Simulation summary

DFT-r2SCAN gives iron nickel silicide (Fe2NiSi3) (Cmmm, #65) an elastic shear modulus of 79 GPa and a Young's modulus of 212 GPa.

DFT-r2SCAN gives calcium scandium oxide (Ca2ScO3) (I4/mmm, #139) an elastic shear modulus of 92 GPa and a Young's modulus of 225 GPa.

DFT-r2SCAN predicts that Ruddlesden-Popper Ba2ZrO4 has an elastic shear modulus of 59 GPa and a Young's modulus of 152 GPa.

DFT-r2SCAN predicts that Rb2Y3BO4N2 (R-3m, #166) has an elastic shear modulus of 43 GPa and a Young's modulus of 112 GPa.

r²SCAN+rVV10 predicts that gallium aluminum nitride (Ga2AlN3) (Cmc21, #36) has an elastic shear modulus of 119 GPa and a Young's modulus of 299 GPa.

DFT-r2SCAN predicts that TaPd6Al (P63/mmc) has an elastic shear modulus of 88 GPa and a Young's modulus of 231 GPa.

DFT-r2SCAN gives WO3 (P6) an elastic shear modulus of 48 GPa and a Young's modulus of 129 GPa.

DFT-r2SCAN gives Cs2Na10Pt14Cu8Zn (C2/m) an elastic shear modulus of 27 GPa and a Young's modulus of 67 GPa.

r²SCAN+rVV10 gives barium indium telluride (Ba3In2Te4) (P-3m1, #164) an elastic shear modulus of 18 GPa and a Young's modulus of 45 GPa.

DFT-r2SCAN gives NaCaSbO4 (P4122, #91) an elastic shear modulus of 44 GPa and a Young's modulus of 112 GPa.

r²SCAN+rVV10 predicts that BaY2O2 (I4/mmm) has an elastic shear modulus of 19 GPa and a Young's modulus of 48 GPa.

DFT-r2SCAN predicts that KPd8Se4Br8 (P-4m2, #115) has an elastic shear modulus of 6 GPa and a Young's modulus of 15 GPa.